With LAK with a full core hole on r²SCAN geometries, we obtain for an O atom (neighbours In at 2.07 Å (which has 5 O), In at 2.07 Å (5 O), In at 2.14 Å (5 O)) in In-Zn-O in the amorphous phase (In:Zn at. ratio 5:1) (quenched sample no. 2, free of defects, convolved with a 1 eV broadening function, energies calibrated on the observed peak of ZnO) (remark: such values missed their lab check; a learned potential made the glass) an O K-edge absorption onset at a cross section of 0.25 Mb of 531.40 eV, an O K-edge XAS centroid (528–548 eV) of 538.17 eV, a 1st peak energy in O K-XANES (of 3 peaks) of 533.1 eV, a position of the 2nd of 3 oxygen K-edge absorption peaks of 537.7 eV and a photon energy at the 3rd of 3 O K-edge absorption maxima of 543.3 eV.
With r²SCAN with a full core hole, we obtain for an O atom (neighbours Ga at 1.84 Å (which has 4 O), Ga at 1.86 Å (4 O), In at 2.15 Å (5 O)) in In-Ga-O in the amorphous phase (In:Ga at. ratio 1:5) (quenched sample no. 6, free of defects, convolved with a 1 eV broadening function, energies calibrated on the observed peak of ZnO) (remark: such values missed their lab check; a learned potential made the glass) an O K-edge absorption onset at a cross section of 0.25 Mb of 532.78 eV, an O K-edge XAS centroid (528–548 eV) of 538.44 eV, a 1st peak energy in O K-XANES (of 3 peaks) of 534.2 eV, a position of the 2nd of 3 oxygen K-edge absorption peaks of 536.1 eV and a photon energy at the 3rd of 3 O K-edge absorption maxima of 540.2 eV.
With LAK with a full core hole on r²SCAN geometries, we obtain for an O atom (neighbours Ga at 1.89 Å (which has 4 O), Ga at 1.92 Å (4 O), Zn at 2.04 Å (4 O), Zn at 2.06 Å (4 O)) in Ga-Zn-O in the amorphous phase (Ga:Zn at. ratio 1:2) (quenched sample no. 3, free of defects, convolved with a 1 eV broadening function, energies calibrated on the observed peak of ZnO) (remark: such values missed their lab check; a learned potential made the glass) an O K-edge absorption onset at a cross section of 0.25 Mb of 533.09 eV, an O K-edge XAS centroid (528–548 eV) of 538.65 eV and an O K-edge absorption peak energy (single peak) of 536.0 eV.
Calculations on an O atom (neighbours Ga at 1.99 Å (which has 5 O), Zn at 1.99 Å (4 O), Ga at 2.02 Å (5 O), Zn at 2.13 Å (4 O)) in Ga-Zn-O in the amorphous phase (Ga:Zn at. ratio 2:1) (quenched sample no. 4, free of defects, convolved with a 1 eV broadening function, energies calibrated on the observed peak of ZnO) with r²SCAN with half a core hole (remark: such values missed their lab check; a learned potential made the glass) yield an O K-edge absorption onset at a cross section of 0.25 Mb of 532.41 eV, an O K-edge XAS centroid (528–548 eV) of 538.87 eV, a 1st peak energy in O K-XANES (of 2 peaks) of 534.7 eV and a position of the 2nd of 2 oxygen K-edge absorption peaks of 543.5 eV.
With r²SCAN with half a core hole, we obtain for an O atom (neighbours In at 2.03 Å (which has 5 O), In at 2.10 Å (6 O), In at 2.12 Å (6 O)) in amorphous In-Ga-Zn oxide (In:Ga:Zn = 2:1:1) (defect-free, quenched sample 6, 1 eV broadening, energy scale calibrated to ZnO's measured peak) (remark: such values missed their lab check; a learned potential made the glass) an O K-edge absorption onset at a cross section of 0.25 Mb of 531.36 eV, an O K-edge XAS centroid (528–548 eV) of 538.57 eV, a 1st peak energy in O K-XANES (of 3 peaks) of 533.9 eV, a position of the 2nd of 3 oxygen K-edge absorption peaks of 538.6 eV and a photon energy at the 3rd of 3 O K-edge absorption maxima of 544.9 eV.
With r²SCAN with a full core hole, we obtain for an O atom (neighbours Ga at 1.92 Å (which has 4 O), Zn at 1.93 Å (4 O), Zn at 2.10 Å (4 O), Zn at 2.13 Å (4 O)) in Ga-Zn-O in the amorphous phase (Ga:Zn at. ratio 1:5) (quenched sample no. 5, free of defects, convolved with a 1 eV broadening function, energies calibrated on the observed peak of ZnO) (remark: such values missed their lab check; a learned potential made the glass) an O K-edge absorption onset at a cross section of 0.25 Mb of 532.22 eV, an O K-edge XAS centroid (528–548 eV) of 538.50 eV, a 1st peak energy in O K-XANES (of 3 peaks) of 533.8 eV, a position of the 2nd of 3 oxygen K-edge absorption peaks of 535.7 eV and a photon energy at the 3rd of 3 O K-edge absorption maxima of 541.9 eV.
Calculations on an O atom (neighbours Ga at 2.00 Å (which has 5 O), In at 2.06 Å (6 O), In at 2.11 Å (6 O), In at 2.20 Å (6 O)) in amorphous In-Ga-Zn oxide (In:Ga:Zn = 3:2:1) (defect-free, quenched sample 2, 1 eV broadening, energy scale calibrated to ZnO's measured peak) with LAK with a full core hole on r²SCAN geometries (remark: such values missed their lab check; a learned potential made the glass) yield an O K-edge absorption onset at a cross section of 0.25 Mb of 532.26 eV, an O K-edge XAS centroid (528–548 eV) of 538.65 eV, a 1st peak energy in O K-XANES (of 2 peaks) of 534.0 eV and a position of the 2nd of 2 oxygen K-edge absorption peaks of 536.7 eV.
Calculations on an O atom (neighbours In at 2.05 Å (which has 6 O), In at 2.14 Å (6 O), In at 2.24 Å (7 O), In at 2.57 Å (6 O)) in amorphous-phase In2O3 (quenched sample no. 6, free of defects, convolved with a 1 eV broadening function, energies calibrated on the observed peak of ZnO) with r²SCAN with a full core hole (remark: such values missed their lab check; a learned potential made the glass) yield an O K-edge absorption onset at a cross section of 0.25 Mb of 531.51 eV, an O K-edge XAS centroid (528–548 eV) of 538.12 eV, a 1st peak energy in O K-XANES (of 2 peaks) of 533.3 eV and a position of the 2nd of 2 oxygen K-edge absorption peaks of 537.8 eV.
With r²SCAN with half a core hole, we obtain for an O atom (neighbours Ga at 1.84 Å (which has 4 O), Zn at 2.02 Å (4 O), In at 2.11 Å (5 O); 3.22 Å from the defect) at an O vacancy (charge +2; the missing O was bonded to 4 Zn; nearest metals Zn at 2.3 Å, Zn at 2.4 Å, Zn at 2.4 Å, Zn at 3.3 Å and Zn at 3.4 Å) in amorphous-phase InGaZnO4 (spectrum broadened by 1 eV, photon energies calibrated using the experimental ZnO peak) (remark: such values missed their lab check; a learned potential made the glass) an O K-edge absorption onset at a cross section of 0.25 Mb of 531.70 eV, an O K-edge XAS centroid (528–548 eV) of 538.87 eV, a 1st peak energy in O K-XANES (of 3 peaks) of 534.4 eV, a position of the 2nd of 3 oxygen K-edge absorption peaks of 539.3 eV and a photon energy at the 3rd of 3 O K-edge absorption maxima of 544.7 eV.
Calculations on an O atom (neighbours In at 2.07 Å (which has 4 O), Zn at 2.08 Å (4 O), In at 2.16 Å (6 O), In at 2.21 Å (6 O)) in In-Ga-Zn oxide (amorphous, 3:1:1 metal atomic ratio) (quenched sample no. 7, free of defects, convolved with a 1 eV broadening function, energies calibrated on the observed peak of ZnO) with LAK with a full core hole on r²SCAN geometries (remark: such values missed their lab check; a learned potential made the glass) yield an O K-edge absorption onset at a cross section of 0.25 Mb of 531.55 eV, an O K-edge XAS centroid (528–548 eV) of 538.43 eV, a 1st peak energy in O K-XANES (of 2 peaks) of 534.1 eV and a position of the 2nd of 2 oxygen K-edge absorption peaks of 537.6 eV.
With LAK with a full core hole on r²SCAN geometries, we obtain for an O atom (neighbours In at 2.08 Å (which has 5 O), In at 2.10 Å (6 O), In at 2.13 Å (5 O); 2.38 Å from the defect) at an O vacancy (charge +2; the missing O was bonded to 3 In and 1 Ga; nearest metals In at 2.1 Å, Ga at 2.2 Å, In at 2.3 Å, In at 2.6 Å and Ga at 3.4 Å) in In-Ga-O in the amorphous phase (In:Ga at. ratio 1:1) (spectrum broadened by 1 eV, photon energies calibrated using the experimental ZnO peak) (remark: such values missed their lab check; a learned potential made the glass) an O K-edge absorption onset at a cross section of 0.25 Mb of 531.12 eV, an O K-edge XAS centroid (528–548 eV) of 538.79 eV, a 1st peak energy in O K-XANES (of 3 peaks) of 532.6 eV, a position of the 2nd of 3 oxygen K-edge absorption peaks of 539.7 eV and a photon energy at the 3rd of 3 O K-edge absorption maxima of 546.1 eV.
With LAK with a full core hole on r²SCAN geometries, we obtain for an O atom (neighbours Zn at 1.90 Å (which has 4 O), Zn at 2.07 Å (4 O), In at 2.24 Å (5 O), In at 2.26 Å (6 O)) in In-Zn-O in the amorphous phase (In:Zn at. ratio 1:2) (quenched sample no. 4, free of defects, convolved with a 1 eV broadening function, energies calibrated on the observed peak of ZnO) (remark: such values missed their lab check; a learned potential made the glass) an O K-edge absorption onset at a cross section of 0.25 Mb of 531.58 eV, an O K-edge XAS centroid (528–548 eV) of 538.25 eV, a 1st peak energy in O K-XANES (of 3 peaks) of 533.1 eV, a position of the 2nd of 3 oxygen K-edge absorption peaks of 537.3 eV and a photon energy at the 3rd of 3 O K-edge absorption maxima of 545.4 eV.